α-cristobalite SiO2(101) slab bearing 4.9 single silanols (≡Si-OH) per square nanometer of surface, band of the bend of OH bonded to Hf and Si (mixed with the Si-O stretch of O bonded to Hf and Si; one mode per cell) at the reacting site before the step O-HfCl(OH)2* + H2O → O-Hf(OH)3* + HCl (earlier: HfCl4 binds at O-H and loses Cl as HCl, then H2O replaces the grafted group's Cl with OH, releasing HCl (twice)), 1.6 nm² surface cell by PBEsol (remark: such values missed their lab check in r2SCAN+rVV10) -> harm. freq. 961 1/cm